First-principles data

With PBEsol ΔSCF on r2SCAN geometries, we obtain for a phosphorus–titanium defect pair (PSi–TiHf) in zircon-type hafnium(IV) silicate (charge +1, atom: P with 4 O at 1.53 to 1.55 Å, part of the defect) (remark: such values missed their lab check, which had only other elements) a P 2p XPS chemical shift vs. P on the Si site (q = +1) of -0.20 eV. With HSE06 ΔSCF on r2SCAN geometries, we obtain for substitutional molybdenum on the gallium site (MoGa) in gallium monophosphide (charge -1, atom: P with 1 Mo at 2.34 Å and 3 Ga at 2.36 Å, 2.3 Å from the defect) (remark: such values missed their lab check, which had only other elements; one k-point can split like atoms by about 0.3 eV) a P 2p binding energy shift with respect to the pristine bulk of -0.61 eV.